[PBEsol] α-cristobalite SiO2(101) with 4.9 single silanols per nm², band of the Si-O stretch of O bonded to Hf and Si (mixed with the Hf-O stretch of O bonded to Hf and Si; one mode per cell) at the reacting site after the step Hf-O-H* + HfCl4 → Hf-O-HfCl3* + HCl (earlier: HfCl4 binds at O-H and loses Cl as HCl, then H2O replaces the grafted group's Cl with OH, releasing HCl (three times)), 1.6 nm² cell (remark: not checked against measurements; the product may have lower forms): IR band intensity per simulation cell (electric field along the surface normal) = 200 km/mol
[rev-vdW-DF2] clean Si(100)-p(2×2) with buckled dimers, band of the Si-Si stretch of Si bonded to three C and Si (mixed with the motion of the slab's own bonds; one mode per cell) at the reacting site after the step SiMe3(NMe2) → SiMe3* + NMe2*, 1.2 nm² supercell (remark: not checked against measurements; the product may have lower forms): IR band intensity per simulation cell (electric field along the surface normal) = 0.1 km/mol